Computed values

According to r2SCAN + spin-orbit coupling, n-type carriers in CuScW2O8 in P-1, #2 (remark: The undoped crystal's own electrons and holes change the coefficient by 10 μV/K or more up to 10¹⁹ per cm³ at 900 K, and the second set's often at heavier doping and lower temperature too. Those values hang on the gap, and on giving electrons and holes the same relaxation time. r2SCAN usually makes a gap too narrow. HSE06 gives these bands a gap of 2.08 eV) has a maximum power factor divided by relaxation time at 300 K of 14 ×10¹⁰ W/(m K² s), a maximum power factor divided by relaxation time at 600 K of 26 ×10¹⁰ W/(m K² s) and a maximum power factor divided by relaxation time at 900 K of 29 ×10¹⁰ W/(m K² s).
According to r2SCAN + spin-orbit coupling, n-type carriers in Ag6SiO4(SeO4) in I4_1/amd, #141 (remark: The undoped crystal's own electrons and holes change the coefficient by 10 μV/K or more up to 10¹⁹ per cm³ at 300 K, up to 10²⁰ at 600 K and up to 10²⁰ at 900 K, and the second set's often at heavier doping and lower temperature too. Those values hang on the gap, and on giving electrons and holes the same relaxation time. r2SCAN can close a real gap. HSE06 gives these bands a gap of 0.81 eV) has a peak τ-scaled power factor σS²/τ at 300 K under the constraint abs(S) ≥ 100 μV K⁻¹ of 2.8 ×10¹⁰ W/(m K² s), a peak τ-scaled power factor σS²/τ at 600 K under the constraint abs(S) ≥ 100 μV K⁻¹ of 7.7 ×10¹⁰ W/(m K² s) and a peak τ-scaled power factor σS²/τ at 900 K under the constraint abs(S) ≥ 100 μV K⁻¹ of 15 ×10¹⁰ W/(m K² s).
According to HSE06 + spin-orbit coupling, positive charge carriers (holes) in ordered Mg0.8Hg0.2S in R3m, #160 has a maximum power factor divided by relaxation time at 300 K of 7.3 ×10¹⁰ W/(m K² s), a maximum power factor divided by relaxation time at 600 K of 14 ×10¹⁰ W/(m K² s) and a maximum power factor divided by relaxation time at 900 K of 19 ×10¹⁰ W/(m K² s).
According to HSE06 + spin-orbit coupling, positive charge carriers (holes) in Ag2HgGeTe2S2 in Fmm2, #42 has a peak τ-scaled power factor σS²/τ at 300 K under the constraint abs(S) ≥ 100 μV K⁻¹ of 16 ×10¹⁰ W/(m K² s).